First-principles data

We ran r2SCAN+rVV10 on Ca2MgTe3 (space group R-3m) and found that its formation energy per atom is -1.6 eV/atom.

When Fe4AlSi3 (space group Im-3m) is calculated with r²SCAN, the formation energy per atom is -0.3 eV/atom.

When Hf2RhIr (space group Cmcm) is calculated with r²SCAN, the magnetization M is 0.0 Bohr magnetons per atom.

When Ga2In2AuAg3Te8 (space group P-4) is calculated with AMSET without the carriers' screening of phonons (r2SCAN's bands fitted to HSE06's, with spin-orbit coupling), the fraction of hole scattering due to polar phonons in the pure crystal at 900 K is 90 %, the AMSET peak σS² along the most favorable axis divided by σS² along the least favorable axis at equal p-type doping and 900 K is 1.3, the maximum p-type power factor along the best axis at 900 K from AMSET is 17.9 μW/(cm K²), the AMSET electrical conductivity at 900 K for a hole concentration of 10¹⁹ cm⁻³ is 42 S/cm and the hole mobility at p = 10¹⁹ cm⁻³ and 900 K (AMSET) is 26 cm² V⁻¹ s⁻¹.

When tungsten trioxide (space group R-3c) is calculated with r2SCAN with the gap of HSE06, with independent particles, the 248 nm k value of the film is 1.52 and the index of refraction of the film at 248 nm is 2.43.

We ran AMSET without the carriers' screening of phonons (r2SCAN's bands fitted to HSE06's, with spin-orbit coupling) on Hg3ZnS4 (space group I-42m) (temperature: 600, bands: hse06, carriers: holes, doping: 19) and found that its AMSET hole drift mobility at T = 600 K is 8 cm² V⁻¹ s⁻¹, its μ_h (AMSET, 600 K, second-best axis) is 8 cm² V⁻¹ s⁻¹, its fraction of hole scattering due to polar phonons in the pure crystal at 600 K is 91 %, its Fröhlich scattering rate for holes in the pristine material at 600 K is 255.0 per ps, its hole mobility at p = 10¹⁹ cm⁻³ and 600 K (AMSET) is 8 cm² V⁻¹ s⁻¹ and its AMSET electrical conductivity at 600 K for a hole concentration of 10¹⁹ cm⁻³ is 12 S/cm.

When SrCaPt2Cd (space group Pnma) is calculated with r²SCAN, the formation energy per atom is -0.8 eV/atom.

When Sc5HfTi2N8 (space group C2/m) is calculated with r²SCAN, the volumetric mass density is 5.84 g/cm3, the energy relative to competing phases is 25 meV per atom, the cohesive energy per atom is 6.74 eV/atom and the electronic density of states at the Fermi level N(E_F) is 0.25 per eV per atom.

When AlHg2CuS4 (space group I-4) is calculated with r²SCAN, the modulus of rigidity is 24 GPa and the modulus of elasticity is 64 GPa.

When magnesium telluride (space group F-43m) is calculated with r2SCAN+rVV10, the volumetric mass density is 3.78 g/cm3, the energy relative to competing phases is -492 meV per atom and the cohesive energy per atom is 3.19 eV/atom. Measurements on MgTe (phase not stated) find a cohesive energy of 571 kJ/mol (heats of formation). Measurements on MgTe (wurtzite, P63mc) find a density of 3.85 g/cm³.

We ran r²SCAN on L12 titanium trialuminide and found that its average volume per atom is 15 Å^3/atom.

When Bi3Li4 (space group Pmmm) is calculated with r²SCAN, the width of the transparency window above the lowest plasmon is 0.00 eV, the hyperbolic bandwidth is 0.91 eV, the chroma C* is 2, the lightness L* is 84, the a* (redness/greenness) is 2 and the CIE b* is 1.

When Ni5Na2O10 (space group C2/m) is calculated with r2SCAN+U, the average volume per atom is 11 Å^3/atom.

When ordered Ra2BaHf2.5Ti0.5O9 (space group P-3m1) is calculated with r2SCAN, of the electrons alone, at long wavelengths, the refractive index anisotropy (Δn) is 0.005 and the refraction index is 2.148.

We ran phonons alone in r2SCAN, at 300 K on VYB4 (space group P6/mmm) (spin-orbit: if heavy) and found that its intrinsic (phonon-limited) resistivity ρ_e-ph at T = 300 K (r²SCAN plus SOC correction, if any) is 11.43 μΩ·cm and its r2SCAN electron mean free path at 300 K, including any spin-orbit correction is 16.6 nm.

When Si3PON5 (space group Pc) is calculated with r²SCAN, the volumetric mass density is 2.90 g/cm3, the energy relative to competing phases is 9 meV per atom and the cohesive energy per atom is 5.72 eV/atom.

When La3Sc3Sb5Te (space group P3m1) is calculated with r²SCAN, the compression modulus is 62 GPa.

We ran r²SCAN on PtFe2Mn (space group P4/mmm) and found that its formation energy per atom is -0.2 eV/atom.

When MgNaAs (space group P4/nmm) (temperature: 300) is calculated with r2SCAN+rVV10, the lattice thermal conductivity along the most conductive direction at 300 K (BTE, r2SCAN) is 3.17 W/(m·K), the lattice contribution to the thermal conductivity at 300 K (directional average, single isotope per element, r2SCAN + BTE) is 2.74 W/(m·K), the 4ph scattering rate Γ_4ph normalised by the total rate for heat-carrying modes at 300 K (BTE with r2SCAN force constants) is 17.5 %, the r2SCAN BTE mean free path Λ_50 at 50% thermal conductivity accumulation at 300 K is 10.3 nm, the κ_lat along the a axis at 300 K from the phonon Boltzmann equation in r2SCAN is 3.17 W/(m·K) and the phonon thermal conductivity along b at 300 K from r²SCAN Boltzmann transport calculations is 3.17 W/(m·K).

We ran r²SCAN on Be2PN3 (space group Cmc21) and found that its hydrostatic piezoelectric coefficient d_h is 0.1 pC/N, its minimum principal piezoelectric strain coefficient for a field along the polar axis is -0.1 pC/N, its maximum shear piezoelectric coefficient is 1.1 pC/N and its k²_max (thickness-shear mode) is 0.3 %.

We ran r²SCAN on Rb2KAg9Au6 (space group P6/mmm) and found that its magnetization M is 0.0 Bohr magnetons per atom.

When a GaCuYSi(131) slab (space group Cmcm) is calculated with r²SCAN, the work function is 4.2 eV.

When Ta3TiCu3O11 (space group R-3c) (temperature: 300) is calculated with r2SCAN+U, the lattice thermal conductivity along the c axis at 300 K (BTE, r2SCAN+U) is 1.93 W/(m·K).

We ran r2SCAN+rVV10 on ordered Cs2Te1.5Se0.5S (space group Pm) and found that its modulus of rigidity is 10 GPa and its modulus of elasticity is 24 GPa.